| Compound | Symmetry | Case | Theory | Remark | Result |
|---|---|---|---|---|---|
| gas-phase dissociation MnCp(CO)(NCMe)⁺ → MnCp(NCMe)⁺ (rearranged) + CO | - | NCMe: acetonitrile | ωB97M-V//ωB97X-D3(BJ) | not checked against measurements; a ground state's spin is unsure | E_diss at 0 K 0.31 eV |
| 4H-SiC | P6₃mc, no. 186 | pair made of an interstitial oxygen atom and magnesium incorporated on the silicon sublattice, 4H polytype, charge -2, on the Si site with 4 C at 1.88 to 1.89 Å and the C site with 4 Si at 1.88 to 1.90 Å, atom: Mg with 1 O at 1.89 Å and 4 C at 2.06 to 2.18 Å, part of the defect | PBEsol ΔSCF on r2SCAN geometries | such values missed their lab check, which had only other elements; the frozen core may make Mg's shifts 10 to 20% too large | Mg 2p binding energy minus that of magnesium substituting for silicon in charge state -2 0.23 eV |
| gaseous Ti(NH2)2CpCl | - | - | ωB97X-D3(BJ) | - | permanent electric dipole moment (μ) 3.63 D |
| Hf₂Si₂O₅N₂ in the amorphous state | - | reaction Hf-N + H2 → Hf-H + H-N of one molecule with one Hf-N bond, at one 2.05 Å bond picked for a low transition state, with the attacked Hf bonded to 4 O and 1 N, and the leaving N to 1 Si and 2 Hf at angles of 99° and 122° to the bond | r2SCAN+rVV10 | a learned potential made the glass; the attacked bond doesn't fully break | change in zero-point energy from the isolated gas molecule and empty glass to the transition state 0.15 eV |
| Hf–N bond breaking by HF(aq) aided by H₃O⁺(aq) at an oxidized hafnium nitride surface (cluster model: Hf(OH)₃-NHHf(OH)₃) | - | 3 further explicit waters, etchant at 1 mol/L, its parts already together, a path on which the metal first binds the new group | r2SCAN-D4/SMD//B3LYP-D4 | this method missed its lab check; the metal has fewer neighbors than in many solids, so may react far more easily than its film; the metal may hold too few waters; ωB97M-V's barriers on metals are below measured ones; forms with a further bridge, which can be much lower, were left out | common logarithm of the transition-state theory (TST) rate per bond per second with 1 molar pre-associated etchant at 25 °C 2.9 |
| adsorbate-free GaN(101̄0) | - | ordered monolayer of the alcohol C18H38O (R-OH → RO* + H*, R = octadecyl, H* on a surface anion), 2.43 molecules per nm², 2 per cell | r2SCAN+rVV10 on rev-vdW-DF2 geometries | this kind of calculation missed its lab check; such changes were mostly too negative | change in work function after coating, taken as the vacuum-level step with band bending neglected -0.21 eV |
| HfI₄ + CH₃SH → Hf(CH₃S)I₃ + HI (gas-phase protonolysis) | - | - | ωB97X-D3(BJ) | - | length of the reacting Hf–I bond in the first reactant 2.64 angstrom; Hf–I Mayer bond order in the first reactant (reacting bond) 1.26; Hirshfeld charge q_Hf in reactant 1 0.39 e; H–S bond length (reacting bond, second reactant) 1.34 angstrom; second-reactant Mayer bond order for the H–S bond that undergoes reaction 0.98 |
| RuCp2 adsorbed on Al/Ru-terminated RuAl(110) | - | - | detailed balance with unit sticking on optB88-vdW//rev-vdW-DF2 | the same calculation in rev-vdW-DF2 missed its lab check on binding energies | log10 k_des(200 °C) in s⁻¹ 7.4; log10 k_des(300 °C) in s⁻¹ 8.9; log10 k_des(400 °C) in s⁻¹ 10.0 |
| exchange reaction InCl₃(g) + GeH₄(g) → InHCl₂(g) + GeH₃Cl(g) | - | - | ωB97X-D3(BJ) | - | entropy of the singlet transition state relative to the separated reactants at 298 K and 1 bar -130.9 J/(mol K); ZPVE term in the enthalpy barrier for the singlet channel with respect to infinitely separated reactants 3.1 kJ mol⁻¹ |
| gas-phase dissociative electron attachment e⁻ + ScCl2(NEt2) → ScCl(NEt2)⁻ (rearranged) + Cl | - | - | r2SCAN-D4//ωB97X-D3(BJ) | not checked against measurements | thermodynamic energy threshold E_thr at 0 K 4.53 eV |
| a Ga vacancy near the interface of SiO2 on the polar faces of Al0.25Ga0.75N | - | 0.8 Å into the Al0.25Ga0.75N from interface 1, the metal face, (0001), of Al0.25Ga0.75N against SiO2, at a site bonded to 3 N + 1 O | TASK | one site in one model; includes a wider rearrangement of the stack; not converged with the cell's size; the same calculation in HSE06 missed its lab check | Fermi level position above the Al₀.₂₅Ga₀.₇₅N VBM where the stable charge state changes between -2 and -3 2.20 eV |
| antipolar orthorhombic (Pbca) HfO2 with Ti on 6.25% of the cation sites | - | clamped to the polar phase's (001) plane at +2% biaxial strain, in its own lowest orientation, one quasi-random Hf30Ti2O64 cell | GGA-PBEsol | not checked against measurements | ΔE relative to the polar Pca2_1 film -16.6 meV per formula unit |
| Mo(110), with half a layer of O in threefold hollows (2×1) | - | recoil ejection of Mo from the surface, kick along the outward normal to the Mo atom, which has 10 Mo-Mo and 2 Mo-O bonds to the surface and lies 1.12 Å below the highest atom, 1.12 nm² cell at 0 K | r²SCAN | - | mean length of the Mo-Mo bonds anchoring it to the surface, before the kick 2.90 angstrom; mean d_Mo-O to the surface prior to the kick 2.06 angstrom; Bader charge on the kicked Mo atom before the kick 0.55 e; mean partial charge from Bader analysis on the molybdenum attached to it before momentum transfer 0.27 e; mean partial charge from Bader analysis on the oxygen attached to it before momentum transfer -0.99 e |
| otherwise clean AlN(101̄0) surface | - | reaction GaCl3(g) + NH2* → NH(GaCl2)* + HCl(g) (exchange with a surface group; the two bonds swap partners) at a surface Al atom, a neighbouring N bears H, 1.23 nm² cell | r2SCAN+rVV10 | the reference surface relaxed to a lower form; the surface rearranged as it relaxed | length of the newly formed Ga-N bond in the product 1.96 angstrom |
| the aqueous cleavage of the Ge-Si bond of Ge(SiH3)(OH)2-SiH3 (a cluster model of SiGe) by water | - | 1 further explicit water, in pure water, direct path with no adduct | LC-ωPBE-D3(BJ)/SMD//B3LYP-D4 | this method missed its lab check | relative Gibbs energy of the pre-reactive complex (25 °C, separated reactants as zero) 17.0 kJ mol⁻¹; free-energy barrier from the separated reactants for Ge–O bond formation and Ge–Si bond cleavage with hydrogen transfer at 25 °C 178.0 kJ mol⁻¹; Gibbs free energy of the product complex relative to the separated reactants at 25 °C -4.7 kJ mol⁻¹ |
| Si(111), with one OH on each top Si atom | - | ordered monolayer of the aminosilane C14H16F17NSi (O-H* + R-SiMe2(NMe2) → O-SiMe2R* + HNMe2, R = 1H,1H,2H,2H-perfluorodecyl), 3.13 molecules per nm², 2 per cell | BEEF-vdW on rev-vdW-DF2 geometries | not checked against measurements | SAM formation energy per molecule vs the unfunctionalized surface and gas-phase precursor (negative if exothermic) -0.93 eV |
| α-cristobalite SiO₂(101) surface with 4.9 single silanol groups/nm² | - | reaction O-H* + Sn(iPr)(NMe2)3 → O-Sn(iPr)(NMe2)2* + HNMe2 (first ligand exchange), 1.63 nm² cell | HSE06-D3(BJ)//r2SCAN+rVV10 | - | calculated E_gap (thin slab, incl. surface states, before reaction) 7.75 eV; highest occupied level of the slab relative to the vacuum level before the reaction -9.20 eV; slab LUMO energy relative to vacuum before the reaction step -1.44 eV |
| tetragonal rutile SnO₂ | - | molybdenum incorporated on the tin sublattice, charge 0, spin 1, about C2h symmetry, nucleus: Mo with 6 O at 2.01 to 2.06 Å, part of the defect and with the most spin | r2SCAN on HSE06 geometries | - | spin density integrated over the atom's Voronoi cell 1.588 electrons |
| N on O's site with added H near the interface of amorphous SiO2 on amorphous InGaZnO4 (model 2) | - | 3.5 Å into the amorphous InGaZnO4 from interface 2 | HISS | one site in one model; includes a wider rearrangement of the stack; not checked against measurements | energy released on binding a free H atom, with the Fermi level at mid-gap of amorphous InGaZnO₄ 4.14 eV |
| short-circuited Ru(0001)/ZrO₂(111)/Ru(0001) capacitor with a polar Pca2_1 film | - | 6 cation planes thick, hcp Ru strained to fit the film, abrupt single-domain model, polarization counted from cubic fluorite, with 1/2 O added for each outermost cation at its top interface, polarized away from the top interface | LDA on r2SCAN+rVV10 geometries | not checked against measurements | top-contact Schottky barrier for electrons minus that of the stoichiometric contact 0.42 eV |
| cyclo[CCHCH₂CHCHCHCHCH]* + * → cyclo[CCCH₂CHCHCHCHCH]* + H* over Rh(100) | - | - | optB88-vdW//rev-vdW-DF2 | not checked against measurements | ΔEr (each adsorbed species calculated separately) -0.09 eV |
| substitutional palladium impurity on a host site 0.7 Å below the stepped (211) face of iridium | - | - | r2SCAN+rVV10 on rescaled rev-vdW-DF2 geometries | the same calculation in rev-vdW-DF2 missed its lab check on pure metals | Pd_Ir defect formation energy with chemical potentials from solid Pd and solid Ir 0.01 eV; seg. energy (ref. like site at depth 4.6 Å, negative favors this site) -0.45 eV |
| alpha-Al₂O₃ | - | pair made of a vacancy on the aluminum sublattice and gallium incorporated on the aluminum sublattice, charge 0, spin 3/2, about C1 symmetry, nucleus: O with 3 Al at 1.87 to 1.94 Å, 3.23 Å from the atom with the most spin | r2SCAN on HSE06 geometries | a state with opposed spins is lower; the ground state is unsure; in a test radical the isotropic part was over 25% off the all-electron value | ¹⁷O Fermi contact term -30.0 MHz; ¹⁷O anisotropic HFCC A_aniso (A∥ = A_iso + 2A_aniso) -36.8 MHz |
| the aqueous cleavage of the Si-O bond of Si(OH)3-OH by HF with H3PO4 | - | 3 further explicit waters, etchant at 1 mol/L, its parts already together, associative path | r2SCAN-D4/SMD//B3LYP-D4 | this method missed its lab check; in ωB97M-V/SMD it lies below a neighboring minimum, so is no barrier from that side | Gibbs free energy change from the isolated reactants to the second transition state (hydrogen transfer) at 25 °C 16.9 kJ mol⁻¹ |